Y₃PBi₂ [No. 164], (101̄0)-oriented surface, film 14.6 angstroms in thickness by HSE06 → vacuum work function 3.3 eV